1. GaScN$_2$ [R$\bar{3}$m], at the lattice parameters of GaAlN$_2$: PBEsol bulk modulus 404 GPa
2. HgZnSTe [R3m]: PBEsol bulk modulus 55 GPa
3. TiNbCN [Pmm2]: MACE-MPA-0 (machine-learned potential) bulk modulus 275 GPa
4. InBr [Cmcm]: PET-OMAD-S (machine-learned potential) bulk modulus 21 GPa
5. NiAg [I4$_1$/amd]: EAM (force field) bulk modulus 127 GPa
6. SrGaSiH [P3m1]: PBEsol bulk modulus 56 GPa
7. Cd2STe [P-4m2]: PBEsol bulk modulus 50 GPa
8. chalcopyrite CuAlS2 [I-42d], on the lattice of CuGaS2: PBEsol bulk modulus 87 GPa; vs measured: unstrained CuAlS2 (chalcopyrite, I-42d): bulk modulus = 94 GPa
9. Lu2VPO8 [I-4m2]: LDA bulk modulus 167 GPa
10. rocksalt BaS [Fm$\bar{3}$m], -0.5% (001) biaxial strain: PBEsol bulk modulus 48 GPa; vs measured: unstrained BaS (Fm-3m): bulk modulus = 55.1 GPa (diamond-anvil powder XRD)
11. Zn2SSe [P3m1], +1.6% biaxial strain in the (0001) plane: PBEsol bulk modulus 65 GPa
12. 6H-SiC [P6$_3$mc]: PBEsol bulk modulus 222 GPa; vs measured: bulk modulus = 230.2 GPa (6H, pressure derivative fixed at 4, XRD)